Calculated properties

PET-OMat-S (machine-learned potential) run on Zr6Al2P (P-62m) finished: elastic stiffness coefficient c44 = 63.33 GPa, ν_VRH = 0.296, v_L (polycrystal) = 5.576 km/s, isotropic aggregate V_S = 3.002 km/s, θ_D from the mean sound velocity = 365.5 K
SevenNet-0 (machine-learned potential) run on hexagonal Mg3Y3PdCu2 (P-62m, hexagonal) finished: elastic stiffness coefficient c44 = 19.20 GPa, ν_VRH = 0.410, v_L (polycrystal) = 3.919 km/s, isotropic aggregate V_S = 1.528 km/s, θ_D from the mean sound velocity = 185.3 K
PET-OMAD-S (machine-learned potential) run on SrMgPt2Si2 (P-3m1) finished: elastic stiffness coefficient c44 = 35.75 GPa, ν_VRH = 0.287, v_L (polycrystal) = 4.334 km/s, isotropic aggregate V_S = 2.369 km/s, θ_D from the mean sound velocity = 295.7 K
PET-OMat-S (machine-learned potential) run on trigonal CoAuIn3 (P3m1, trigonal) finished: elastic stiffness coefficient c44 = 33.71 GPa, ν_VRH = 0.338, v_L (polycrystal) = 3.539 km/s, isotropic aggregate V_S = 1.753 km/s, θ_D from the mean sound velocity = 214.9 K
MACE-MPA-0 (machine-learned potential) run on trigonal CsScMnBr6 (P312, trigonal) finished: elastic stiffness coefficient c44 = 4.99 GPa, ν_VRH = 0.329
PBEsol run on cubic MgRuCoGe (F-43m, cubic) finished: elastic stiffness coefficient c44 = 89.36 GPa, ν_VRH = 0.295, v_L (polycrystal) = 5.978 km/s, isotropic aggregate V_S = 3.224 km/s, θ_D from the mean sound velocity = 457.7 K
r²SCAN run on rhombohedral CsRb2Ag3As2 (R-3m, rhombohedral) finished: elastic stiffness coefficient c44 = 13.43 GPa, ΔE_mix vs. R-3m Cs3Ag3As2 and R-3m Rb3Ag3As2 = -14.68 meV atom⁻¹, ν_VRH = 0.296, v_L (polycrystal) = 2.706 km/s, isotropic aggregate V_S = 1.457 km/s, θ_D from the mean sound velocity = 154.4 K
SevenNet-0 (machine-learned potential) run on tetragonal CaPdMnGe2 (I-4m2, tetragonal) finished: elastic stiffness coefficient c44 = 17.66 GPa, ν_VRH = 0.374, v_L (polycrystal) = 3.890 km/s, isotropic aggregate V_S = 1.743 km/s, θ_D from the mean sound velocity = 220.5 K
PET-OMAD-S (machine-learned potential) run on KNaCa2Br6 (R3) finished: elastic stiffness coefficient c44 = 12.75 GPa, highest zone-center phonon frequency of the computed cell = 200.6 cm⁻¹, ν_VRH = 0.306, v_L (polycrystal) = 3.295 km/s, isotropic aggregate V_S = 1.741 km/s, θ_D from the mean sound velocity = 181.9 K
PET-OMat-S (machine-learned potential) run on TmVO4 (I41/a) finished: elastic stiffness coefficient c44 = 56.22 GPa, ν_VRH = 0.322, v_L (polycrystal) = 5.856 km/s, isotropic aggregate V_S = 3.000 km/s, θ_D from the mean sound velocity = 439.6 K
GFN1-xTB (tight binding) run on Al4NPAs2 (I-42m) finished: elastic stiffness coefficient c44 = 39.94 GPa, highest zone-center phonon frequency of the computed cell = 442.2 cm⁻¹, ν_VRH = 0.305, empirically estimated Vickers hardness = 4.968 GPa, v_L (polycrystal) = 5.900 km/s, isotropic aggregate V_S = 3.127 km/s
PET-MAD-S 1.6 (machine-learned potential) run on ZrTa2 (P63/mmc) finished: elastic stiffness coefficient c44 = 67.27 GPa, ν_VRH = 0.265, v_L (polycrystal) = 4.416 km/s, isotropic aggregate V_S = 2.498 km/s, θ_D from the mean sound velocity = 303.0 K
r²SCAN run on cubic Cs2SnF6 (cesium hexafluorostannate) (Fm-3m, cubic) finished: elastic stiffness coefficient c44 = 5.94 GPa, ν_VRH = 0.331
MEAM (force field) run on rhombohedral Pt4Cu (R-3m, rhombohedral) finished: elastic stiffness coefficient c44 = 53.34 GPa, ν_VRH = 0.385, v_L (polycrystal) = 4.105 km/s, isotropic aggregate V_S = 1.776 km/s, θ_D from the mean sound velocity = 244.7 K
PET-OMat-S (machine-learned potential) run on tetragonal Co3CuAl2 (P4mm, tetragonal) finished: elastic stiffness coefficient c44 = 132.9 GPa, ν_VRH = 0.288, v_L (polycrystal) = 6.193 km/s, isotropic aggregate V_S = 3.377 km/s, θ_D from the mean sound velocity = 493.0 K
r²SCAN run on tetragonal CaF2 (calcium fluoride) (P42/mnm, tetragonal) finished: elastic stiffness coefficient c44 = 25.57 GPa, ν_VRH = 0.353 [experiment: CaF2 (fluorite, Fm-3m): Poisson's ratio 0.29 (isotropic polycrystal average)]
PET-MAD-S 1.6 (machine-learned potential) run on Mg3YCu3 (P63/m) finished: elastic stiffness coefficient c44 = 35.99 GPa, ν_VRH = 0.325, v_L (polycrystal) = 4.172 km/s, isotropic aggregate V_S = 2.124 km/s, θ_D from the mean sound velocity = 267.4 K
SevenNet-0 (machine-learned potential) run on Nb4AlC2As (P-6m2) finished: elastic stiffness coefficient c44 = 64.38 GPa, ν_VRH = 0.342, v_L (polycrystal) = 6.021 km/s, isotropic aggregate V_S = 2.952 km/s, θ_D from the mean sound velocity = 401.3 K
r²SCAN run on Co6BSn2 (Fm-3m) finished: elastic stiffness coefficient c44 = 104.3 GPa, highest spin moment of any atom = 0.694 Bohr magnetons, ν_VRH = 0.325, v_L (polycrystal) = 5.709 km/s, isotropic aggregate V_S = 2.910 km/s, θ_D from the mean sound velocity = 427.6 K
PET-OMat-S (machine-learned potential) run on tetragonal V2RhGa (I4/mmm, tetragonal) finished: elastic stiffness coefficient c44 = 112.1 GPa, ν_VRH = 0.316, v_L (polycrystal) = 5.803 km/s, isotropic aggregate V_S = 3.010 km/s, θ_D from the mean sound velocity = 418.7 K
PET-OMAD-S (machine-learned potential) run on tetragonal KLi2SbSe4 (I-42m, tetragonal) finished: elastic stiffness coefficient c44 = 5.98 GPa, ν_VRH = 0.340, v_L (polycrystal) = 2.937 km/s, isotropic aggregate V_S = 1.445 km/s, θ_D from the mean sound velocity = 161.6 K
r²SCAN run on trigonal CdZnTe2 (P3m1, trigonal) finished: elastic stiffness coefficient c44 = 15.32 GPa, ν_VRH = 0.318, v_L (polycrystal) = 3.462 km/s, isotropic aggregate V_S = 1.790 km/s, θ_D from the mean sound velocity = 188.8 K
MACE-MPA-0 (machine-learned potential) run on hexagonal Mg3La3PdIn2 (P-62m, hexagonal) finished: elastic stiffness coefficient c44 = 40.58 GPa, ν_VRH = 0.257, v_L (polycrystal) = 4.016 km/s, isotropic aggregate V_S = 2.296 km/s, θ_D from the mean sound velocity = 251.9 K
PBEsol run on tetragonal YbHCl (P4/nmm, tetragonal) finished: elastic stiffness coefficient c44 = 42.17 GPa, ν_VRH = 0.230, v_L (polycrystal) = 3.631 km/s, isotropic aggregate V_S = 2.150 km/s, θ_D from the mean sound velocity = 285.1 K